formula, symmetry, functional, remark, result
C₇H₇BrN₂O, P1̄, r²SCAN+rVV10, -, mean Bader charge (C) 0.47 e; mean Bader charge (H) 0.19 e; mean Bader charge (O) -1.22 e; mean Bader charge (N) -1.34 e; mean Bader charge (Br) -0.73 e
IrGe₂, I4/mcm, r2SCAN, "metallic, and in good metals electrons carry most of the heat", bulk over shear modulus 3.02; longitudinal sound speed 4.61 km/s; transverse sound speed 2.21 km/s; mean sound speed 2.48 km/s; Debye temperature 294 K; minimum lattice thermal conductivity 0.79 W/(m K)
C₁₂H₈Cl₂CoN₄, Fdd2, r²SCAN+rVV10, -, electron density of states mass 14 m_e; effective density of conduction states at 300 K 1.2e+21 per cm³; distance to the next conduction band of its spin 0.00 eV; distance to the conduction bottom of the other spin 0.20 eV; hole mass 28 m_e; hole density of states mass 10 m_e
Mn₃Rb₂Br₈, R3̄m, r²SCAN+U+rVV10, -, magnetisation 0.41 T
AlAu₃Y, P2₁/m, r2SCAN, -, mean Bader charge (Y) 1.84 e; mean Bader charge (Au) -1.22 e; mean Bader charge (Al) 1.82 e
MoTa₂, Cmcm, r2SCAN, -, states at the Fermi level 0.76 per eV per atom
LaTiOSe2, C2/m, r²SCAN shifted to the HSE06 gap, -, refractive index at long wavelengths 2.87; electronic permittivity 8.24; refractive index at 589 nm 3.02; birefringence at long wavelengths 0.318; birefringence at 589 nm 0.649; onset of direct absorption at 1 per μm 1.65 eV
MgCr₃S₆O₂₄, R3, r²SCAN+U, -, volume 12.5 Å³/atom